YLu7C3N [Cm] by r2SCAN → ρ 9.312 g cm⁻³, mean nearest-neighbor separation 2.394 angstrom, lattice parameter a 12.06 angstrom, lattice parameter b 6.958 angstrom, unit cell dimension c 7.051 angstrom, β angle of the conventional unit cell 124.7 °
Hf₃Ni₂Si₃Ge [#8] by r2SCAN → ρ 9.874 g cm⁻³, mean nearest-neighbor separation 2.388 angstrom, lattice parameter a 9.594 angstrom, lattice parameter b 3.943 angstrom, unit cell dimension c 7.634 angstrom, β angle of the conventional unit cell 109.4 °
GeSnSiC3 [P1] by r2SCAN → ρ 5.449 g cm⁻³, mean nearest-neighbor separation 1.821 angstrom, lattice parameter a 5.682 angstrom, lattice parameter b 5.698 angstrom, unit cell dimension c 5.865 angstrom, mean separation ⟨d⟩ between silicon and its 2 closest neighbors 1.917 angstrom
Li4SnPbI8 [P-1] by PBEsol → ρ 4.893 g cm⁻³, mean nearest-neighbor separation 2.918 angstrom, lattice parameter a 8.169 angstrom, lattice parameter b 8.548 angstrom, unit cell dimension c 8.558 angstrom, mean separation ⟨d⟩ between tin and its 6 closest neighbors 3.158 angstrom
Sn₃PtTe₈ [#164] by PBEsol → ρ 7.646 g cm⁻³, mean nearest-neighbor separation 2.846 angstrom, lattice parameter a 8.405 angstrom, unit cell dimension c 5.580 angstrom, mean separation ⟨d⟩ between platinum and its 6 closest neighbors 2.731 angstrom, mean separation ⟨d⟩ between tin and its 6 closest neighbors 3.003 angstrom
Sn₂SO₃ [#166] by r2SCAN → ρ 5.309 g cm⁻³, mean nearest-neighbor separation 2.178 angstrom, lattice parameter a 6.727 angstrom, unit cell dimension c 15.20 angstrom, mean separation ⟨d⟩ between sulfur and its 3 closest neighbors 2.531 angstrom, mean separation ⟨d⟩ between oxygen and its 3 closest neighbors 2.114 angstrom
Zr₄Si₅Ge₃ [#8] by r2SCAN → ρ 5.780 g cm⁻³, mean nearest-neighbor separation 2.613 angstrom, lattice parameter a 7.466 angstrom, lattice parameter b 7.397 angstrom, unit cell dimension c 7.753 angstrom, β angle of the conventional unit cell 103.9 °
Zr8SeS3 [Imm2] by r2SCAN → ρ 6.016 g cm⁻³, mean nearest-neighbor separation 2.674 angstrom, lattice parameter a 3.461 angstrom, lattice parameter b 24.04 angstrom, unit cell dimension c 6.004 angstrom, mean separation ⟨d⟩ between sulfur and its 6 closest neighbors 2.668 angstrom
TaTiV2Si2 [P4mm] by r2SCAN → ρ 7.410 g cm⁻³, mean nearest-neighbor separation 2.540 angstrom, mean separation ⟨d⟩ between tantalum and its 5 closest neighbors 2.602 angstrom, mean separation ⟨d⟩ between titanium and its 5 closest neighbors 2.602 angstrom
Ba₂Mg₂Au₂SiGe₃ [#5] by r2SCAN → ρ 6.997 g cm⁻³, mean nearest-neighbor separation 2.762 angstrom, lattice parameter a 6.414 angstrom, lattice parameter b 11.11 angstrom, unit cell dimension c 6.413 angstrom, β angle of the conventional unit cell 90.56 °
BaCa₃Sr₄Cd₈ [#160] by r2SCAN → ρ 4.280 g cm⁻³, mean nearest-neighbor separation 3.128 angstrom, lattice parameter a 9.807 angstrom, unit cell dimension c 21.07 angstrom, mean separation ⟨d⟩ between barium and its 7 closest neighbors 3.669 angstrom, mean separation ⟨d⟩ between calcium and its 7 closest neighbors 3.406 angstrom
Y₂Pd₅SiGe [#99] by r2SCAN → ρ 8.615 g cm⁻³, mean nearest-neighbor separation 2.610 angstrom, lattice parameter a 4.159 angstrom, unit cell dimension c 9.033 angstrom, mean separation ⟨d⟩ between silicon and its 5 closest neighbors 2.390 angstrom, mean separation ⟨d⟩ between germanium and its 5 closest neighbors 2.464 angstrom